dimerized Si(100) (2×1) with a monolayer of H, one on each dimer atom, C atom (in C6H18N3Ti; bonded to 3 H and N; one of 6 alike) of the adsorbed product of the step Si-H* + Ti(NMe2)4 → Si-Ti(NMe2)3* + HNMe2, surface coverage 0.85 nm⁻² | HSE06 ΔSCF on r2SCAN+rVV10 geometries (remark: its lab check passed, but had no case like this; the product may have lower forms) | C 1s binding energy (referenced to the vacuum level of the adsorbate-free surface, calibrated to one measured line) 290.93 eV
gaseous 2,3-dimethyl-1,3-butadiene (dmbd), C atom (bonded to 2 H and C; one of 2 alike), single molecule in vacuum | RPBE ΔSCF on r2SCAN+rVV10 geometries | C 1s BE (vs. E_vac, one-point calibration to experiment) 289.60 eV | C 1s chemical shift referenced to the carbon atom bonded to 4 H in the free CH4 molecule -1.24 eV
α-cristobalite SiO2(101) with 4.9 single silanols per nm², C atom (in C2H8AlHfO3; bonded to 3 H and Al; one of 2 alike) of the adsorbed product of the step Hf-O-H* + AlMe3 → Hf-O-AlMe2* + CH4 (earlier: HfCl4 binds at O-H and loses Cl as HCl, then H2O replaces the grafted group's Cl with OH, releasing HCl (three times)), coverage 0.61 per nm² | PBEsol ΔSCF on r2SCAN+rVV10 geometries (remark: its lab check passed, but had no case like this; the product may have lower forms) | C 1s binding energy (referenced to the vacuum level of the adsorbate-free surface, calibrated to one measured line) 289.09 eV
clean (-111) face of HfO2 in the monoclinic phase, C atom (bonded to H, 2 C and Ru, and to Hf of the surface) of intact adsorbed Ru(EtCp)2, surface coverage 0.76 nm⁻² | r2SCAN ΔSCF on r2SCAN+rVV10 geometries (remark: its lab check passed, but had no case like this) | C 1s binding energy (referenced to the vacuum level of the adsorbate-free surface, calibrated to one measured line) 289.74 eV
bare amorphous InGaZnO4 substrate, C atom (in CF; bonded to F, and to O and Ga of the surface) of reacted CF2 (split into CF (on Ga and O) and F (on Ga and Zn)), surface coverage 0.86 nm⁻² | PBEsol ΔSCF on r2SCAN+rVV10 geometries (remark: its lab check passed, but had no case like this; one small patch, and a learned potential made the glass; other products may be lower; less sure, as electrons probably drifted into a level that the hole pulls down) | C 1s binding energy (referenced to the vacuum level of the adsorbate-free surface, calibrated to one measured line) 294.86 eV
bare GaAs(110) surface, C atom (bonded to 3 H and N; one of 2 alike) of intact adsorbed SiMe3(NMe2), surface coverage 0.74 nm⁻² | HSE06 ΔSCF on r2SCAN+rVV10 geometries (remark: its lab check passed, but had no case like this) | C 1s binding energy (referenced to the vacuum level of the adsorbate-free surface, calibrated to one measured line) 290.63 eV
bare, unpassivated (0001) surface of the α polymorph of Al2O3, C atom (bonded to 3 H and N; one of 3 alike) of intact adsorbed NMe3, surface coverage 0.73 nm⁻² | PBEsol ΔSCF on r2SCAN+rVV10 geometries | C 1s binding energy (referenced to the vacuum level of the adsorbate-free surface, calibrated to one measured line) 291.38 eV
gaseous tert-butylamine (tBuNH2), C atom (bonded to N and 3 C), single molecule in vacuum | PBEsol ΔSCF on r2SCAN+rVV10 geometries | C 1s BE (vs. E_vac, one-point calibration to experiment) 291.61 eV | C 1s chemical shift referenced to the carbon atom bonded to 4 H in the free CH4 molecule 0.77 eV
bare Ru(0001), C atom (in C10H24N3W; bonded to 3 H and N; one of 2 alike) of reacted W(NtBu)2(NMe2)2 (split into C10H24N3W (on Ru) and C2H6N (on Ru)), coverage 0.63 per nm² | RPBE ΔSCF on r2SCAN+rVV10 geometries (remark: its lab check passed, but had no case like this; other products may be lower) | C 1s XPS peak position on a Fermi-referenced binding-energy scale calibrated with one measured line 285.47 eV
bare Cu(100), C atom (bonded to 2 H, O and C) of intact adsorbed EtOH, coverage 0.99 per nm² | PBEsol ΔSCF on r2SCAN+rVV10 geometries | C 1s XPS peak position on a Fermi-referenced binding-energy scale calibrated with one measured line 286.48 eV
bare NiAl(110), C atom (bonded to O and 2 C, and to Ni of the surface) of intact adsorbed acetone, coverage 1.08 per nm² | r2SCAN ΔSCF on r2SCAN+rVV10 geometries (remark: its lab check passed, but had no case like this) | C 1s XPS peak position on a Fermi-referenced binding-energy scale calibrated with one measured line 284.82 eV
clean (111) surface of rhodium, C atom (bonded to 3 H and C; one of 2 alike) of intact adsorbed AlMe2(OiPr), surface coverage 1.01 nm⁻² | PBEsol ΔSCF on r2SCAN+rVV10 geometries (remark: its lab check passed, but had no case like this; partly dissociated, with a bond stretched by over 18%; at best metastable, as a reacted form is lower) | C 1s XPS peak position on a Fermi-referenced binding-energy scale calibrated with one measured line 284.21 eV
bare (111) surface of cubic bixbyite In2O3, C atom (in C3H9Si; bonded to 3 H and Si; one of 3 alike) of reacted SiMe3Cl (split into C3H9Si (on O) and Cl (on In)), surface coverage 0.56 nm⁻² | PBEsol ΔSCF on r2SCAN+rVV10 geometries (remark: its lab check passed, but had no case like this; other products may be lower) | C 1s binding energy (referenced to the vacuum level of the adsorbate-free surface, calibrated to one measured line) 288.79 eV
clean (110) surface of molybdenum, C atom (bonded to H, 2 C and Mo, and to Mo of the surface; C-C 1.44 to 1.48 Å, C-Mo 2.40 Å, C-surface Mo 2.55 Å; one of 2 alike) of intact adsorbed Mo(C6H6)2, surface coverage 0.89 nm⁻² | PBEsol ΔSCF on r2SCAN+rVV10 geometries (remark: its lab check passed, but had no case like this; partly dissociated, with a bond stretched by over 18%; at best metastable, as a reacted form is lower) | C 1s XPS peak position on a Fermi-referenced binding-energy scale calibrated with one measured line 284.58 eV
adsorbate-free (111) surface of CoSi2 with Si/Co/Si as its top three atomic layers, C atom (bonded to 2 H, N and C; one of 4 alike) of intact adsorbed Zr(NEtMe)4, surface coverage 0.91 nm⁻² | r2SCAN ΔSCF on r2SCAN+rVV10 geometries (remark: its lab check passed, but had no case like this) | C 1s XPS peak position on a Fermi-referenced binding-energy scale calibrated with one measured line 285.65 eV
bare TiN(100) surface, C atom (in C4H12NSi; bonded to 3 H and N; one of 2 alike) of the adsorbed product of the step SiMe2(NMe2)2 → SiMe2(NMe2)* + NMe2*, surface coverage 0.86 nm⁻² | PBEsol ΔSCF on r2SCAN+rVV10 geometries (remark: its lab check passed, but had no case like this; the product may have lower forms; the hole is probably overscreened in this small cell) | C 1s XPS peak position on a Fermi-referenced binding-energy scale calibrated with one measured line 286.29 eV